Pb2InAlS5 [Cmc21] / DFT (r2SCAN) / electrons per atom (filled shells, Al 3p): 1.6 / electrons per atom (filled shells, S 3p): 4.7 / band centre from the valence band top (filled shells, S 3p): -2.34 eV
Zr6Co2Ir [Immm] / DFT (r2SCAN) / absorption of a small sphere in water (400 to 700 nm): 12 μm²/μm³ / absorption of a small sphere in water (700 to 1350 nm): 3.9 μm²/μm³